DFT results

According to r²SCAN, Ca2LaSc (space group P4mm) has a ρλ product along [001] of 46.09 10⁻¹⁶ Ω m².
According to PBEsol, NbPdGe (space group P63mc) (keeping the HfPdGe lattice) has a ρλ product along [001] of 12.72 10⁻¹⁶ Ω m².
According to r²SCAN, HfPdSi (space group P-6m2) has a ρλ product along [001] of 9.737 10⁻¹⁶ Ω m².
At the PBEsol level, Sc2HfAlN (space group P4/mmm) (keeping the Sc2TiAlN lattice) shows a ρλ product along [001] of 15.59 10⁻¹⁶ Ω m².
According to BEEF-vdW, LaCo2B2 (space group I4/mmm) has a ρλ product along [001] of 11.10 10⁻¹⁶ Ω m².
According to r²SCAN, Y3Cu2Ag (space group P4/mmm) (on the lattice of Y3Au2Ag) has a ρλ product along [001] of 15.70 10⁻¹⁶ Ω m².
According to r²SCAN, Sr2PdAuN (space group P4/mmm) (keeping the Sr2PdCuN lattice) has a ρλ product along [001] of 20.20 10⁻¹⁶ Ω m².
According to r²SCAN, TiAg5 (space group P4/mmm) (remark: doubtful: a missing or small moment may come from starting with too little spin, or none) has a ρλ product along [001] of 14.57 10⁻¹⁶ Ω m².
According to r²SCAN, BaCu2As2 (space group P4/mmm) (keeping the BaPd2As2 lattice) has a ρλ product along [001] of 13.50 10⁻¹⁶ Ω m².
According to r²SCAN, HfTaNbRu3 (space group P4mm) has a ρλ product along [001] of 8.542 10⁻¹⁶ Ω m².
According to r²SCAN, SrAuSi (space group P63/mmc) has a ρλ product along [001] of 93.25 10⁻¹⁶ Ω m².
At the r²SCAN level, Sr2RhAg (space group P4/mmm) shows a ρλ product along [001] of 29.93 10⁻¹⁶ Ω m².